When Pd2In3 (P-3m1) is calculated with DFT-r2SCAN, the bandwidth of hyperbolic dispersion is 0.00 eV and the average interband ε₂ between 800 and 2500 nm is 18.

We ran DFT-r2SCAN on Ba2MgAu3Sn4 (P-4m2) and found that its Ba 5d PDOS at E_F (states/eV/Ba atom) is 0.33, its Au 5d PDOS at E_F (states/eV/Au atom) is 0.10, its Sn 5s PDOS at E_F (states/eV/Sn atom) is 0.050 and its Sn 5p PDOS at E_F (states/eV/Sn atom) is 0.50.

When EuRhIn (Pnma) is calculated with DFT-r2SCAN, the Eu magnetic moment is 6.76 Bohr magnetons and the Rh magnetic moment is -0.12 Bohr magnetons.

When CaSnVO5 (C2/c) is calculated with r2SCAN+U, the ΔE_f is -2.53 eV per atom.

We ran DFT-r2SCAN on BaAu4Al8Si (P4mm) and found that its absorption cross section per unit volume of a small sphere in water from 400 to 700 nm is 15 μm²/μm³ and its absorption cross section per unit volume of a small sphere in water from 700 to 1350 nm is 7.4 μm²/μm³.

When orthorhombic Pr2NiO4 (Cmce) is calculated with r2SCAN+U shifted to the HSE06 gap, the static refractive index n(0) is 2.13, the optical permittivity ε_opt is 4.52, the real refractive index (589 nm) is 2.18, the long-wavelength birefringence is 0.098, the birefringence Δn at 589 nm is 0.103 and the Abbe value is 32.

We ran DFT-r2SCAN on K3Cm(PO4)2 (P21/m) and found that its conduction-band effective mass along b is 41 m₀.

When NbNi7As2 (I4/mmm) is calculated with DFT-r2SCAN, the average volume per atom is 12.8 Å3/atom.

We ran r2SCAN+rVV10 on C10H13NO4 (P-1) and found that its 2p-projected electron count per C site in the occupied bands is 2.6, its VBM-referenced center of mass of the occupied C 2p partial DOS is -4.82 eV, its 1s-projected electron count per H site in the occupied bands is 0.7, its VBM-referenced center of mass of the occupied H 1s partial DOS is -4.68 eV, its 2p-projected electron count per O site in the occupied bands is 4.5 and its VBM-referenced center of mass of the occupied O 2p partial DOS is -3.31 eV.

When Mg4Co5Te3O18 (C2/c) is calculated with r2SCAN+U shifted to the HSE06 gap, the static refractive index n(0) is 1.89, the optical permittivity ε_opt is 3.59, the real refractive index (589 nm) is 1.93, the long-wavelength birefringence is 0.035, the birefringence Δn at 589 nm is 0.038 and the Abbe value is 31.

When Mn(SCN)2·4H2O (P21/c) is calculated with r2SCAN+rVV10, the splitting between the top valence band and the next same-spin band is 0.55 eV.

We ran r2SCAN+rVV10 on LaYS3 (P21/m) and found that its average QTAIM charge of La is 1.93 e, its average QTAIM charge of Y is 2.02 e and its average QTAIM charge of S is -1.32 e.